Computed values

DFT-PBEsol run on adsorbed Bi cluster of size n = 2 on Si(111) whose top Si atoms each carry one H, lowest total energy among the structures sampled, no cluster-surface reaction (remark: the same calculation in r2SCAN+rVV10 missed its lab check) finished: mean adsorption energy per atom relative to free atoms (positive = exothermic) = 1.60 eV